compound, symmetry, theory, result, lab value
Zr2AsTe, R3m, "r2SCAN, from the Fermi surface", mean intraband plasma frequency 4.39 eV, -
Cd3Se2S, Cmc21, r2SCAN meta-GGA, computed band gap 1.27 eV, -
rhombohedral BaTiO3, R3m, "r2SCAN, on the structure from r2SCAN", ε_∞ (r2SCAN) 5.24, BaTiO3 (P4mm): electronic permittivity 5.8 (square of refractive index)
CuMnPO4, Cmcm, "r2SCAN+U with the gap of HSE06, with independent particles", k_film(248 nm) 0.14; refractive index n of the film at 248 nm 2.06, -